{"formula": "Ca3O12Si3Y2", "sg": "Ia-3d", "xc": "r2SCAN", "bulk modulus [GPa]": 127}
{"formula": "AsCdInS", "sg": "R3m", "xc": "r2SCAN", "bulk modulus [GPa]": 58}